According to LDA, hafnium on the zirconium site (Hf(Zr)) in zirconium carbosulfide MAX phase (1 in every 16 substituted) (remark: doubtful: it includes the strain energy of another functional's geometry) has a ΔE_sub of 0.1 eV.